DFT results

DFT (r2SCAN) gives Y12Co5Ag (space group Immm) a V<sub>zz</sub> at the Ag nucleus of 2.66 ×10²¹ V/m² and a η of the EFG at Ag of 0.31.
r2SCAN+rVV10 predicts that DyTlSiS<sub>4</sub> (space group P2<sub>1</sub>/m) (remark: 4f levels left out) has an energy above the hull (EAH) of 0.0 meV per atom, a ρ<sub>calc</sub> of 5.19 g/cc and a formation energy E<sub>f</sub> calculated with spin–orbit coupling (SOC) of -1.341 eV atom⁻¹.
r2SCAN+rVV10 predicts that Os<sub>2</sub>Rb<sub>3</sub>Br<sub>9</sub> (space group P6<sub>3</sub>/mmc) has a mean Bader atomic volume of rubidium of 27.9 Å^3, a mean Bader atomic volume of osmium of 15.5 Å^3 and a mean Bader atomic volume of bromine of 33.6 Å^3.
DFT (r2SCAN) predicts that Ga<sub>3</sub>InSr (space group Cmcm) has a d<sub>NN</sub>(Ga–Ga) of 2.46 Å, a shortest In–Ga distance of 2.66 Å and a shortest Sr–Ga distance of 3.36 Å.
DFT (r2SCAN) predicts that SnRh<sub>2</sub>BaGe (space group I4mm) has a theoretical bandgap energy of 0.0 eV.
DFT (r2SCAN) predicts that Ca4RhAg (space group C2/c) has a C<sub>abs</sub>/V of a small sphere in water (400–700 nm) of 39 μm²/μm³ and a C<sub>abs</sub>/V of a small sphere in water (700–1350 nm) of 6.4 μm²/μm³.
DFT (r2SCAN) predicts that Co<sub>4</sub>Ti<sub>2</sub>Zr<sub>3</sub> (space group C2/m) has a ħω_p of 2.49 eV, a r.m.s. Fermi speed of 2.36 ×10⁵ m/s, a product of resistivity and mean free path of 20.9 ×10⁻¹⁶ Ω m², a plasma frequency along the direction where it is lowest of 2.13 eV, a maximum Drude plasma frequency of 2.82 eV and a ρλ product along the best axis of 17.6 ×10⁻¹⁶ Ω m².
hybrid DFT (HSE06) gives NpTlNa<sub>2</sub>S<sub>4</sub> (space group P2/m) (remark: HSE06 closes the semilocal gap, though in our runs on magnetic salts it nearly always widened so narrow a gap, so its electrons may have settled in another state) a theoretical bandgap energy of 0.0 eV.
r2SCAN+rVV10 predicts that ZnHgSe<sub>2</sub> (space group Pnma) has a shortest Zn–Se distance of 2.37 Å and a shortest Hg–Se distance of 2.57 Å.
DFT (r2SCAN) predicts that Ni<sub>6</sub>Fe<sub>2</sub>Cr (space group Fmmm) has an E<sub>form</sub> of 0.0 eV atom⁻¹.
DFT (r2SCAN) predicts that MgSc<sub>3</sub>N (space group C2/m) has a shortest Sc–N distance of 2.14 Å and a shortest Sc–Mg distance of 3.14 Å.
DFT (r2SCAN) gives the 237Np Mössbauer parameters of Np<sub>3</sub>ScK<sub>4</sub>O<sub>12</sub> (space group C2/m) an average isomer shift relative to NpAl<sub>2</sub> of -54 mm/s.
DFT (r2SCAN) gives Ir<sub>2</sub>Ni<sub>2</sub>W (space group C2/m) a V<sub>zz</sub> at the W nucleus of 12.5 ×10²¹ V/m², a η of the EFG at W of 0.61, a V<sub>zz</sub> at the Ni nucleus of 1.26 ×10²¹ V/m², a η of the EFG at Ni of 0.51, an abs(C<sub>Q</sub>) for Ni of 4.96 MHz and a highest NQR transition frequency for Ni of 2.58 MHz.
r2SCAN+rVV10 predicts that C6H14Cl2CuN6O4 (space group P21/c) has a VBM offset between the two spin channels of 0.73 eV and an energy of the other spin channel's band edge above the conduction band minimum of 2.92 eV.
DFT (r2SCAN) gives CoZr<sub>6</sub>Sb<sub>2</sub> (space group P-62m) an imaginary dielectric function ε<sub>2</sub> (interband only) at 0.5 eV of 52, an imaginary dielectric function ε<sub>2</sub> (interband only) at 0.75 eV of 31, an imaginary dielectric function ε<sub>2</sub> (interband only) at 1 eV of 29, an imaginary dielectric function ε<sub>2</sub> (interband only) at 1.25 eV of 34, an imaginary dielectric function ε<sub>2</sub> (interband only) at 1.5 eV of 29 and an imaginary dielectric function ε<sub>2</sub> (interband only) at 2 eV of 21.
DFT (r2SCAN) predicts that InAgY (space group P-62m) has a ħω_p of 3.44 eV, a r.m.s. Fermi speed of 5.34 ×10⁵ m/s, a product of resistivity and mean free path of 23.3 ×10⁻¹⁶ Ω m², a plasma frequency along the direction where it is lowest of 2.11 eV, a maximum Drude plasma frequency of 5.15 eV and a ρλ product along the best axis of 11.1 ×10⁻¹⁶ Ω m².
DFT (r2SCAN) gives CdCu<sub>2</sub>SiTeSe<sub>3</sub> (space group Cm) a valence-band separation E<sub>v1</sub> − E<sub>v2</sub> of 0.01 eV.
DFT (r2SCAN) gives β-Zn<sub>3</sub>BO<sub>7</sub>P a mean Bader atomic volume of zinc of 9.8 Å^3, a mean Bader atomic volume of boron of 1.7 Å^3, a mean Bader atomic volume of phosphorus of 2.8 Å^3 and a mean Bader atomic volume of oxygen of 14.2 Å^3.
DFT (r2SCAN) predicts that Sc<sub>4</sub>CPSe<sub>2</sub> (space group P2/m) has a per-atom electron population of the occupied Se(4p) states of 4.8 and a band center ε_4p − E<sub>F</sub> of occupied Se states of -4.27 eV.
DFT (r2SCAN) gives KInP2O7 (space group P21/c) a shortest P–O distance of 1.49 Å, a shortest In–O distance of 2.10 Å and a shortest K–O distance of 2.73 Å.
r2SCAN+U predicts that BaCuCO<sub>3</sub>F<sub>2</sub> (space group P6<sub>3</sub>/m) has an abs(C<sub>Q</sub>) for Cu of 137 MHz, a highest NQR transition frequency for Cu of 68.4 MHz, a V<sub>zz</sub> at the C nucleus of 3.06 ×10²¹ V/m², a η of the EFG at C of 0.00, a V<sub>zz</sub> at the O nucleus of 11.6 ×10²¹ V/m² and a η of the EFG at O of 0.59.
hybrid DFT (HSE06) gives Ga<sub>2</sub>SrBr<sub>4</sub> (space group C2/m) a theoretical minimum direct energy gap of 3.30 eV and a theoretical E<sub>g</sub>^SOC of 3.08 eV.
DFT (r2SCAN) gives Al<sub>2</sub>GaZn (space group P6<sub>3</sub>/mmc) an imaginary dielectric function ε<sub>2</sub> (interband only) at 3 eV of 6.7 and an imaginary dielectric function ε<sub>2</sub> (interband only) at 5 eV of 1.3.
r2SCAN+U gives Cu<sub>5</sub>Mn<sub>2</sub>P<sub>4</sub>O<sub>18</sub>H<sub>2</sub> (space group P-1) an abs(C<sub>Q</sub>) for H of 0.263 MHz and a highest NQR transition frequency for H of 0.200 MHz.